Simulation summary

Task: estimate the OFR2 result for tetragonal OsSn$_{2}$ (space group No. 140).
Answer: computed band gap 0.0 eV

Task: estimate the mBEEF result for tetragonal HfIr (space group No. 123).
Answer: computed band gap 0.0 eV